First-principles data

HSE06-D3(BJ) on r²SCAN+rVV10 geometries run on one HF molecule on free-standing monolayer 1H-MoS2 with a vacancy of one Mo and three of its S neighbours (cut from the upper face) (remark: r2SCAN+rVV10 missed its lab check on the few such cases measured; the defect has reconstructed, with an atom moved to another site; one such state, which may not be the lowest) finished: energy relative to the free gas, dissociated and chemisorbed = -0.27 eV
HSE06-D3(BJ) on r²SCAN+rVV10 geometries run on one He atom on free-standing graphene with a divacancy whose 4 rim atoms each carry one H (remark: r2SCAN+rVV10 missed its lab check on the few such cases measured; partly strain, at r2SCAN+rVV10's lattice constant) finished: transition-state energy ETS for crossing the membrane, relative to the free gas = 1.98 eV, activation energy for permeation from the physisorbed state = 2.01 eV
rev-vdW-DF2 on r²SCAN+rVV10 geometries run on one Ar atom on free-standing graphene with a divacancy rebuilt as three pentagons and three heptagons (remark: r2SCAN+rVV10 missed its lab check on the few such cases measured; bonds of the sheet break open; the path crosses beside the opening; partly strain, at r2SCAN+rVV10's lattice constant) finished: transition-state energy ETS for crossing the membrane, relative to the free gas = 19.95 eV, activation energy for permeation from the physisorbed state = 20.04 eV
RPBE-D3(0) on r²SCAN+rVV10 geometries run on He/1H-MoSe2 (one He atom, pristine free-standing monolayer) (remark: r2SCAN+rVV10 missed its lab check on the few such cases measured; partly strain, at r2SCAN+rVV10's lattice constant) finished: transition-state energy ETS for crossing the membrane, relative to the free gas = 4.70 eV, activation energy for permeation from the physisorbed state = 4.72 eV, overall permeation barrier measured from the well inside the opening = 0.15 eV
RPBE-D3(0) on r²SCAN+rVV10 geometries run on one N2 molecule on free-standing graphene with a divacancy (remark: r2SCAN+rVV10 missed its lab check on the few such cases measured; bonds of the sheet break open; the gas bonds to the opening on its way, and may stay there; the molecule splits and forms again on the way; the molecule can also react with the sheet; partly strain, at r2SCAN+rVV10's lattice constant) finished: transition-state energy ETS for crossing the membrane, relative to the free gas = 3.31 eV, activation energy for permeation from the physisorbed state = 3.42 eV
rev-vdW-DF2 on r²SCAN+rVV10 geometries run on one argon atom on suspended monolayer 1H-WSe2 with a single top-side selenium vacancy (remark: r2SCAN+rVV10 missed its lab check on the few such cases measured; new bonds form within the sheet; an electronic state is unsure) finished: adsorption energy in the well inside the pore (vs. free gas, negative if bound) = 2.75 eV